First-principles data

rev-vdW-DF2 gives an ordered monolayer of the amine C18H39N (R-NH2 → RNH2*, R = octadecyl) on clean W(110) single-crystal surface (3.54 molecules/nm², 1 per cell) (remark: this kind of calculation missed its lab check) a film thickness from the topmost atom of the uncoated substrate to the topmost atom of the monolayer, ignoring hydrogen of 16.1 Å.